Computed values

Task: estimate the PBE result for a neutral P vacancy (site 1 of 2) in ordered AlP0.8As0.2 (No. 8) (30-atom cell).
Answer: M_tot per cell 1 Bohr magnetons and maximum site-projected spin moment 0.057 Bohr magnetons

Q: What does PET-OMAD-S (machine-learned potential) give for neutral Li on the Ag site in Li2AgIn2 (No. 160) (35-atom cell, from the pure elements)?
A: The formation enthalpy is -0.3 eV.

Task: estimate the r2SCAN result for a sheet of MnPS3 (remark: not the ground state).
Answer: maximum site-projected spin moment 4.357 Bohr magnetons

Q: What does PBEsol+U give for Ti on the vanadium site in LiVF3 (No. 161) (25% Ti)?
A: The calculated occupied-unoccupied gap is 1.619 eV.